Computed values

Formula & Space group & Case & Method & Remark & Result \\
\hline
WMoS$_2$Se$_2$ & - & N at the S position (N$_{\mathrm{S}}$) (next to 2 Mo and 1 W) in a sheet, 1/12 substitution & HSE06 hybrid DFT & doubtful & electron affinity 4.72 eV \\
CsRb$_2$IrO$_4$ & I-4m2 & - & DFT-LDA & - & largest spin moment on one atom 0.924 μB \\
TaIr5Al4 & P4/mmm & Nb substituting for Ta, 1 in 4 & SevenNet-l3i5 (machine-learned potential) & - & substitution energy 0.16 eV \\
Pt6Pd4Si5 & C2 & Ir substituting for Pt (site 5 of 6), 1 in 12 & DFT (PBEsol) & - & density of states within about 0.4 eV of the Fermi level 0.371 states/eV per atom \\